Computed values

With transition-state theory on r²SCAN+rVV10, we obtain for a single W adatom on W(110) with 25% of the surface-layer atoms replaced by Ir (remark: not checked against measurements; the added element's arrangement is assumed) a hop frequency per pathway in the easiest direction at 25 °C of 4e-15 s⁻¹, a hop frequency per pathway in the easiest direction at 100 °C of 9.9e-10 s⁻¹, a hop frequency per pathway in the easiest direction at 250 °C of 0.0014 s⁻¹ and a hop frequency per pathway in the easiest direction at 400 °C of 3.5 s⁻¹.
With transition-state theory on RPBE with r²SCAN+rVV10's prefactor, we obtain for a single Ti adatom on Ta(100) (remark: the same calculation in r2SCAN+rVV10 missed its lab check on barriers) a hop frequency per pathway in the easiest direction at 25 °C of 430 s⁻¹, a hop frequency per pathway in the easiest direction at 100 °C of 44000 s⁻¹, a hop frequency per pathway in the easiest direction at 250 °C of 8.4e+06 s⁻¹ and a hop frequency per pathway in the easiest direction at 400 °C of 1.6e+08 s⁻¹.
With transition-state theory on HSE06//r²SCAN+rVV10 with r²SCAN+rVV10's prefactor, we obtain for the Hf monomer on monolayer WSe2 (remark: the same calculation in r2SCAN+rVV10 missed its lab check on barriers; the adatom is metastable, as it's lower once it enters or rearranges the surface) a hop frequency per pathway in the easiest direction at 25 °C of 1100 s⁻¹, a hop frequency per pathway in the easiest direction at 100 °C of 96000 s⁻¹, a hop frequency per pathway in the easiest direction at 250 °C of 1.6e+07 s⁻¹ and a hop frequency per pathway in the easiest direction at 400 °C of 2.8e+08 s⁻¹.
With transition-state theory on PBEsol with r²SCAN+rVV10's prefactor, we obtain for the Ru monomer on Cu(111) with a quarter of the first-layer atoms replaced by Au (remark: not checked against measurements; the added element's arrangement is assumed) a hop frequency per pathway in the easiest direction at 25 °C of 1.4e+07 s⁻¹, a hop frequency per pathway in the easiest direction at 100 °C of 1.6e+08 s⁻¹, a hop frequency per pathway in the easiest direction at 250 °C of 2.7e+09 s⁻¹ and a hop frequency per pathway in the easiest direction at 400 °C of 1.3e+10 s⁻¹.
Calculations on an individual Ag adatom on Ir(111) at +3% (tensile) in-plane biaxial strain with transition-state theory on r²SCAN+rVV10 (remark: not checked against measurements; the program warned about an electronic state; only a scale, as the barrier is under 3 kT) yield a hop frequency per pathway in the easiest direction at 250 °C of 9e+10 s⁻¹ and a hop frequency per pathway in the easiest direction at 400 °C of 1.7e+11 s⁻¹.
With transition-state theory on r²SCAN+rVV10, we obtain for the W monomer on Mo(110) with a quarter of the first-layer atoms replaced by Ru (remark: not checked against measurements; the added element's arrangement is assumed) a hop frequency per pathway in the easiest direction at 25 °C of 2.5e-08 s⁻¹, a hop frequency per pathway in the easiest direction at 100 °C of 0.00026 s⁻¹, a hop frequency per pathway in the easiest direction at 250 °C of 9.5 s⁻¹ and a hop frequency per pathway in the easiest direction at 400 °C of 3200 s⁻¹.
Calculations on a single Mn adatom on bare CoSi2(111), ending in a Si-Co-Si trilayer with transition-state theory on rev-vdW-DF2 with r²SCAN+rVV10's prefactor (remark: the same calculation in r2SCAN+rVV10 missed its lab check on barriers) yield a hop frequency per pathway in the easiest direction at 25 °C of 2.6e-09 s⁻¹, a hop frequency per pathway in the easiest direction at 100 °C of 5.4e-05 s⁻¹, a hop frequency per pathway in the easiest direction at 250 °C of 4.5 s⁻¹ and a hop frequency per pathway in the easiest direction at 400 °C of 2400 s⁻¹.
With transition-state theory on rev-vdW-DF2 with r²SCAN+rVV10's prefactor, we obtain for an adsorbed H monomer on ML 1T-SnS2 (remark: the same calculation in r2SCAN+rVV10 missed its lab check on barriers) a hop frequency per pathway in the easiest direction at 25 °C of 2.3e+07 s⁻¹, a hop frequency per pathway in the easiest direction at 100 °C of 3e+08 s⁻¹, a hop frequency per pathway in the easiest direction at 250 °C of 5.8e+09 s⁻¹ and a hop frequency per pathway in the easiest direction at 400 °C of 3.1e+10 s⁻¹.
With transition-state theory on RPBE with r²SCAN+rVV10's prefactor, we obtain for a single Ge adatom on Pt(100) (remark: the same calculation in r2SCAN+rVV10 missed its lab check on barriers) a hop frequency per pathway in the easiest direction at 25 °C of 0.0050 s⁻¹, a hop frequency per pathway in the easiest direction at 100 °C of 5.0 s⁻¹, a hop frequency per pathway in the easiest direction at 250 °C of 13000 s⁻¹ and a hop frequency per pathway in the easiest direction at 400 °C of 1e+06 s⁻¹.
Calculations on the Fe monomer on monolayer MoSe2 with transition-state theory on PBEsol with r²SCAN+rVV10's prefactor (remark: the same calculation in r2SCAN+rVV10 missed its lab check on barriers) yield a hop frequency per pathway in the easiest direction at 25 °C of 0.0036 s⁻¹, a hop frequency per pathway in the easiest direction at 100 °C of 5.2 s⁻¹, a hop frequency per pathway in the easiest direction at 250 °C of 20000 s⁻¹ and a hop frequency per pathway in the easiest direction at 400 °C of 2e+06 s⁻¹.
Calculations on a single Sn adatom on clean MgO(100) with transition-state theory on r²SCAN+rVV10 (remark: this method missed its lab check on barriers; a lower route may have been missed; assumes that the spin changes freely along the path) yield a hop frequency per pathway in the easiest direction at 25 °C of 0.14 s⁻¹, a hop frequency per pathway in the easiest direction at 100 °C of 56 s⁻¹, a hop frequency per pathway in the easiest direction at 250 °C of 50000 s⁻¹ and a hop frequency per pathway in the easiest direction at 400 °C of 2.2e+06 s⁻¹.
With transition-state theory on PBEsol, we obtain for an oxygen adatom on vanadium (110) (remark: the same calculation in r2SCAN+rVV10 missed its lab check on barriers) a hop frequency per pathway in the easiest direction at 25 °C of 2400 s⁻¹, a hop frequency per pathway in the easiest direction at 100 °C of 200000 s⁻¹, a hop frequency per pathway in the easiest direction at 250 °C of 3e+07 s⁻¹ and a hop frequency per pathway in the easiest direction at 400 °C of 4.8e+08 s⁻¹.
With transition-state theory on r²SCAN+rVV10, we obtain for one adsorbed Pb atom on an Nb(110) substrate (remark: this method missed its lab check on barriers; only a scale, as the barrier is under 3 kT) a hop frequency per pathway in the easiest direction at 400 °C of 4.4e+10 s⁻¹.
Calculations on one adsorbed B atom on an Au(100) substrate with transition-state theory on r²SCAN+rVV10 (remark: this method missed its lab check on barriers; the saddle lies beneath the surface; the prefactor is assumed, and may be tenfold off) yield a hop frequency per pathway in the easiest direction at 25 °C of 0.056 s⁻¹, a hop frequency per pathway in the easiest direction at 100 °C of 46 s⁻¹, a hop frequency per pathway in the easiest direction at 250 °C of 110000 s⁻¹ and a hop frequency per pathway in the easiest direction at 400 °C of 8.4e+06 s⁻¹.
With transition-state theory on rev-vdW-DF2 with r²SCAN+rVV10's prefactor, we obtain for one Al atom adsorbed on a monolayer of h-BN (remark: the same calculation in r2SCAN+rVV10 missed its lab check on barriers; only a scale, as the barrier is under 3 kT) a hop frequency per pathway in the easiest direction at 25 °C of 3.8e+11 s⁻¹, a hop frequency per pathway in the easiest direction at 100 °C of 4.8e+11 s⁻¹, a hop frequency per pathway in the easiest direction at 250 °C of 6.3e+11 s⁻¹ and a hop frequency per pathway in the easiest direction at 400 °C of 7.4e+11 s⁻¹.
Calculations on a single Sn adatom on clean AlN(10-10) with transition-state theory on PBEsol with r²SCAN+rVV10's prefactor (remark: the same calculation in r2SCAN+rVV10 missed its lab check on barriers; assumes that the spin changes freely along the path) yield a hop frequency per pathway in the easiest direction at 25 °C of 1.4e+07 s⁻¹, a hop frequency per pathway in the easiest direction at 100 °C of 1.7e+08 s⁻¹, a hop frequency per pathway in the easiest direction at 250 °C of 2.9e+09 s⁻¹ and a hop frequency per pathway in the easiest direction at 400 °C of 1.4e+10 s⁻¹.
Calculations on a single C adatom on clean RuAl(110) with transition-state theory on RPBE with rev-vdW-DF2's prefactor (remark: the same calculation in r2SCAN+rVV10 missed its lab check on barriers) yield a hop frequency per pathway in the easiest direction at 25 °C of 2.3e-15 s⁻¹, a hop frequency per pathway in the easiest direction at 100 °C of 6.9e-10 s⁻¹, a hop frequency per pathway in the easiest direction at 250 °C of 0.0012 s⁻¹ and a hop frequency per pathway in the easiest direction at 400 °C of 3.6 s⁻¹.
Calculations on a single rhenium adatom on the chlorine-terminated (111) surface of silicon (one chlorine atom per top-layer atom) with transition-state theory on PBEsol with r²SCAN+rVV10's prefactor (remark: the same calculation in r2SCAN+rVV10 missed its lab check on barriers; it has partly or wholly broken a bond of the surface) yield a hop frequency per pathway in the easiest direction at 25 °C of 3.6e-10 s⁻¹, a hop frequency per pathway in the easiest direction at 100 °C of 9.7e-06 s⁻¹, a hop frequency per pathway in the easiest direction at 250 °C of 1.1 s⁻¹ and a hop frequency per pathway in the easiest direction at 400 °C of 700 s⁻¹.
With transition-state theory on PBEsol with r²SCAN+rVV10's prefactor, we obtain for one adsorbed Pd atom on an Re(0001) substrate (remark: the same calculation in r2SCAN+rVV10 missed its lab check on barriers) a hop frequency per pathway in the easiest direction at 25 °C of 980000 s⁻¹, a hop frequency per pathway in the easiest direction at 100 °C of 1.9e+07 s⁻¹, a hop frequency per pathway in the easiest direction at 250 °C of 5.7e+08 s⁻¹ and a hop frequency per pathway in the easiest direction at 400 °C of 3.8e+09 s⁻¹.
With transition-state theory on RPBE with r²SCAN+rVV10's prefactor, we obtain for an isolated Si atom on Ru(0001) precovered with 1 ML of fcc-site H (remark: the same calculation in r2SCAN+rVV10 missed its lab check on barriers) a hop frequency per pathway in the easiest direction at 25 °C of 11 s⁻¹, a hop frequency per pathway in the easiest direction at 100 °C of 2700 s⁻¹, a hop frequency per pathway in the easiest direction at 250 °C of 1.4e+06 s⁻¹ and a hop frequency per pathway in the easiest direction at 400 °C of 4.7e+07 s⁻¹.
With transition-state theory on PBEsol, we obtain for a lone Ni adatom on 1.5% biaxially compressed Ti(0001) (remark: not checked against measurements; the program warned about an electronic state) a hop frequency per pathway in the easiest direction at 25 °C of 1.7e+09 s⁻¹, a hop frequency per pathway in the easiest direction at 100 °C of 7.6e+09 s⁻¹, a hop frequency per pathway in the easiest direction at 250 °C of 4.2e+10 s⁻¹ and a hop frequency per pathway in the easiest direction at 400 °C of 1.1e+11 s⁻¹.